ordered Cd0.5Zn0.5Se (space group P3m1), (0001) biaxial strain, ε = -0.5% | PET-MAD-S 1.6 (machine-learned potential) (remark: without LO-TO splitting) | highest zone-center phonon frequency: 209 cm-1
LaZn3C2 (space group P6/mmm) | PET-OMat-S (machine-learned potential) (remark: without LO-TO splitting) | highest zone-center phonon frequency: 294 cm-1